Computed values

Crystal; Space group; Case; Method; Remark; Result; experiment
triclinic C8H4Cl2N2S2; P-1; -; r2SCAN+rVV10; -; theoretical E_gap 1.37 eV; -
orthorhombic Al2PdMg; Cmcm; -; r²SCAN; -; "NN Pd–Al separation 2.56 angstrom; NN Mg–Pd separation 2.64 angstrom"; -
Sr4MnRuO8; Cmmm; -; HSE06; -; theoretical minimum direct band gap 1.38 eV; -
trigonal In2S3; -; -; r2SCAN+SOC; -; r²SCAN energy gap with spin-orbit interaction 0.96 eV; In2S3 (γ, P-3m1): optical gap 1.88 eV (300 K, As-doped, absorption)
monoclinic Sn4Cu2Y3; C2/m; -; r²SCAN; -; "σ_abs/V for a small spherical nanoparticle in water at λ = 400–700 nm 15 μm²/μm³; σ_abs/V for a small spherical nanoparticle in water at λ = 700–1350 nm 5.3 μm²/μm³"; -
tetragonal SnGa3Ni4La2; P-4m2; Mössbauer signal from 119Sn nuclei; r²SCAN; -; "δ(Sn) relative to CaSnO3 or SnO2 1.71 mm/s; Mössbauer quadrupole splitting of tin 0.90 mm/s; EFG tensor eigenvalue V_zz for Sn -10.8 ×10²¹ V/m²; η_Q(Sn) 0.00"; -
monoclinic Y3La2S4; C2/m; -; r²SCAN; metallic, and in good metals electrons carry most of the heat; "Pugh's ratio B/G 1.83; longitudinal acoustic velocity 5.08 km/s; transverse wave speed c_T 2.86 km/s; average sound speed v_avg 3.18 km/s; characteristic Debye temperature Θ 325 K; minimum lattice contribution to the thermal conductivity 0.71 W/mK"; -
tetragonal Zn5AgCu4; P4/mmm; -; r²SCAN; -; "3d orbital population per Cu atom (occupied states) 9.8; mean energy of the filled copper 3d states measured from the Fermi level -3.42 eV; 4d orbital population per Ag atom (occupied states) 9.9; mean energy of the filled silver 4d states measured from the Fermi level -5.38 eV; 3d orbital population per Zn atom (occupied states) 10; mean energy of the filled zinc 3d states measured from the Fermi level -7.76 eV"; -